TiS2, sheet by PW91 -> E_vac − E_CBM 5.78 eV
BiSbS3, 2D slab, +6% biaxial strain in its plane by HSE06@PBE (remark: doubtful) -> E_vac − E_CBM 5.78 eV
MnBi2Te4, 2D slab, +6% biaxial strain in its plane by GGA-PBE -> E_vac − E_CBM 4.68 eV
Bi2InSb3S9, sheet by revPBE (remark: doubtful) -> E_vac − E_CBM 4.73 eV
Al6TeS2Se3, 2D slab by HSE06@PBE (remark: doubtful) -> E_vac − E_CBM 3.54 eV
VSeTe, 2D slab, +0.5% biaxial strain in its plane by AM05 -> E_vac − E_CBM 5.07 eV
CdGeI6, 2D slab by GGA-PBEsol -> E_vac − E_CBM 5.67 eV
Sn2ZrSe6, 2D slab by GGA-PBE -> E_vac − E_CBM 5.50 eV
W2SSe3, sheet, -0.8% uniaxial strain in its plane, at right angles to a shortest lattice vector by HSE06@PBE (remark: doubtful) -> E_vac − E_CBM 3.44 eV
TiPt2S2Se4, sheet, -2% uniaxial strain along a shortest lattice vector by GGA-PBEsol (remark: doubtful) -> E_vac − E_CBM 4.91 eV
Hf2ZrS3Se3, 2D slab, +2% uniaxial strain along a shortest lattice vector by GGA-PBEsol -> E_vac − E_CBM 5.14 eV
WS2, 2D slab, +3% biaxial strain in its plane by MS2 -> E_vac − E_CBM 4.43 eV
GeTe, sheet, -1% biaxial strain in its plane by r2SCAN meta-GGA -> E_vac − E_CBM 3.33 eV
ZrPb3S8, 2D slab by HSE06 hybrid DFT -> E_vac − E_CBM 6.55 eV
InSbTe3, 2D slab by GGA-PBEsol (remark: doubtful) -> E_vac − E_CBM 4.59 eV
ZrSn2S3Se3, 2D slab, on the lattice of TiSn2S3Se3 by r2SCAN meta-GGA (remark: doubtful) -> E_vac − E_CBM 5.62 eV
Zr2TiSe6, 2D slab by GGA-PBE -> E_vac − E_CBM 5.37 eV
GeS, 2D slab by GGA-PBE (remark: doubtful: it relaxed to a cell whose proportions differ from the given one's by over 8%) -> E_vac − E_CBM 3.34 eV
ordered Cd0.25Mg0.75O, 2D slab by HSE06 hybrid DFT (remark: doubtful) -> E_vac − E_CBM 2.77 eV
SnSe, 2D slab, +0.75% biaxial strain in its plane by HSEsol -> E_vac − E_CBM 3.41 eV
Bi5SbTe9, sheet by GGA-PBEsol -> E_vac − E_CBM 4.43 eV
SbTaC2, 2D slab by HSEsol (remark: doubtful) -> E_vac − E_CBM 5.01 eV
Li4OI2, 2D slab, +1.5% biaxial strain in its plane by GGA-PBEsol -> E_vac − E_CBM 1.63 eV
ordered Sb2Se1.5Te1.5, 2D slab by LAK -> E_vac − E_CBM 4.35 eV